Computed values

Task: estimate the PBE0-D3(BJ) on r²SCAN+rVV10 geometries result for the reaction Ge-S + NH3 → Ge-NH2 + H-S of one molecule with one Ge-S bond in GeS2 glass (attack at the Ge of one GeS2 unit, 2.42 Å bond picked for low final-state energy, leaving S shared by 2 Ge with a bridging angle of 89°) (remark: a learned potential made the glass; the highest of 2 saddles).
Answer: computed gap of the cell at Γ (at the transition state) 3.11 eV

Task: estimate the PBE0-D3(BJ) on r²SCAN+rVV10 geometries result for the reaction As-Se + H2 → As-H + H-Se of one molecule with one As-Se bond in As2Se3 glass (one site chosen for a low-lying TS, d(As–Se) = 2.44 Å, ∠As–Se–As = 84°, 3 Se on the attacked As, 2 As on the leaving Se) (remark: a learned potential made the glass).
Answer: computed gap of the cell at Γ (before the molecule comes) 2.62 eV, computed gap of the cell at Γ (with the molecule beside it, before it reacts) 2.63 eV, computed gap of the cell at Γ (at the transition state) 2.39 eV and computed gap of the cell at Γ (in the product) 2.63 eV